According to DFT (PBEsol), trititanium tetranitride (R-3m) has a ΔHf of -1.4 eV/atom.
According to DFT (PBEsol), LiBa2TiO6 (Fm-3m) (on the lattice of LiBa2RuO6) (remark: doubtful: two programs disagree under PBEsol) has a density of states within about 0.2 eV of the Fermi energy of 0.642 states/eV per atom and a highest spin moment of any atom of 0.488 Bohr magnetons.
At the SOGGA level, In2BP3 (I-4m2) (ε = +3% along [001], all other strain components zero) shows an elastic strain energy of 8.437 meV per atom and an applied uniaxial stress (σ > 0 for tension) of 4.595 GPa.
At the MS1 level, Si3P4 (Fd-3m) shows an atomic volume of 17 Å³/atom.